compound	system	functional	remark	lattice constant along the metal-oxygen chain axis [Å]	lattice constant along the halogen-bridged axis [Å]	thickness between its outer atomic planes [Å]	metal dimerization (long minus short metal-metal distance across the halogen bridges) [Å]	in-plane 2D polarization [pC/m]	effective charge of a metal atom over its polar displacement [e]
single layer of NbOI2-type NbOBr2	at -2% strain along the halogen-bridged axis with the other axis held, relaxed from a polar start	DFT (PBEsol)	not checked against measurements	3.864	6.826	4.19	0.905	126	10.2